First-principles data

Formula	Symmetry	Method	Remark	NaLiInGaS₄–LiAgInGaS₄ mixing energy (I4̄ endmembers as reference) [meV per atom]
monoclinic NaLi₂AgIn₂Ga₂S₈	C2, No. 5	PBEsol+D3(BJ)	doubtful: it includes the strain energy of another functional's geometry	3.614